Computed values

When Ga on the Al site (site 2 of 5) in La2AuAl7 (P4mm, No. 99) (1 in 28) is calculated with GGA-PBEsol, the substitutional energy is -0.41 eV.
When Ge on the In site in La3Ir8In (R3m, No. 160) (1 in 4) is calculated with GGA-PBEsol, the substitutional energy is 0.25 eV.
When Ga on the Si site in Pt5AgSi (P4/mmm, No. 123) (1 in 4) is calculated with HSE (remark: doubtful: it includes the strain energy of another functional's geometry), the substitutional energy is 1.25 eV.
When Te on the Ti site in cubic strontium titanate (Pm-3m, No. 221) (1 in 7) is calculated with r²SCAN, the substitutional energy is 8.90 eV.
We ran vdW-DF on In on the Ga site in YRhGa (Pnma, No. 62) (1 in 8) (remark: doubtful: it includes the strain energy of another functional's geometry) and found that its substitutional energy is 0.61 eV.
We ran mBEEF on Hf on the Sc site in ScRuNiZn (F-43m, No. 216) (1 in 8) (remark: doubtful: it includes the strain energy of another functional's geometry) and found that its substitutional energy is -0.70 eV.
We ran GGA-PBEsol on N on the O site (next to 2 Fe and 2 Ti) in iron dititanate (FeTi2O5) (P-1, No. 2) (1 in 20) (remark: doubtful: it relaxed to a cell whose proportions differ from the given one's by over 8%) and found that its substitutional energy is 2.80 eV.
When Sn on the Ge site in Sr2Pt3Al4Ge (P-4m2, No. 115) (1 in 4) is calculated with r²SCAN, the substitutional energy is 0.23 eV.
We ran GGA-PBEsol on Hg substituting for Al in CoAgAl2 (P-3m1) (1 in 18) and found that its substitutional energy is 1.08 eV.
When Ga on the Hg site in AgCuHgSiSe4 (I-4, No. 82) (1 in 4) is calculated with r²SCAN+D3(BJ)-ATM, the substitutional energy is 0.03 eV.
We ran vdW-DF-cx on Y on the W site in wolframite-type magnesium tungstate (1 in 8) (remark: doubtful: it includes the strain energy of another functional's geometry) and found that its substitutional energy is 4.14 eV.
We ran r²SCAN on Nb on the Cr site (8-fold site) in Cr5BSi3 (P6_3/mcm, No. 193) (1 in 20) (remark: doubtful) and found that its substitutional energy is 0.73 eV.
We ran HSE on Rb on the Ba site in Ba2MgPd4In3 (C222, No. 21) (1 in 6) and found that its substitutional energy is 1.69 eV.
When Cu on the Au site (6-fold site) in Ba2Pt5Au5 (Pmmm, No. 47) (1 in 10) is calculated with r²SCAN, the substitutional energy is 0.17 eV.
When Na on the Ba site in K2NiF4-type barium orthostannate (1 in 10) is calculated with GGA-PBEsol, the substitutional energy is 4.62 eV.
When vanadium on the Mn site in MnIr2Co (P4/mmm, No. 123) (1 in 8) is calculated with r²SCAN+rVV10 (remark: doubtful: the run may have ended in a false, metastable or unconverged electronic or spin state), the substitutional energy is -0.94 eV.
We ran AM05 on Mo on the Ti site in ilmenite-type nickel titanate (1 in 8) (remark: not the ground state; doubtful: it includes the strain energy of another functional's geometry) and found that its substitutional energy is 3.56 eV.
When Hf substituting for Y in YNi2Zn3 (P6/mmm) (1 in 6) is calculated with r²SCAN, the substitutional energy is 0.65 eV.
We ran GGA-PBEsol on Sn on the Cu site in stannite-type Cu2HgSiTe4 (1 in 8) and found that its substitutional energy is 1.51 eV.
When Bi on the Ge site in a sheet of TaGeTe4 (1 in 6) is calculated with HSE (remark: doubtful: the cells may differ in a second way, such as a distortion that only some of them made, so their differences needn't come from the stated change), the substitutional energy is 0.32 eV.
When Sb substituting for Te (site 2 of 2) in Ta2MoSe4Te2 (P3m1) (1 in 8) is calculated with r²SCAN+SOC (remark: doubtful: it includes the strain energy of another functional's geometry), the substitutional energy is 1.13 eV.
When Se on the Pb site (site 1 of 2) in red lead (Pb3O4) (Pbam, No. 55) (1 in 12) is calculated with PET-OMat-S (machine-learned potential), the substitutional energy is 1.00 eV.
When Ag on the Li site in LiPd2 (Fd-3m, No. 227) (1 in 8) is calculated with AM05 (remark: doubtful: it includes the strain energy of another functional's geometry), the substitutional energy is 0.80 eV.
When Mg substituting for In (site 8 of 8) in In8PAs3Sb4 (Pmm2) (1 in 16) is calculated with MACE-MPA-0 (machine-learned potential), the substitutional energy is -0.27 eV.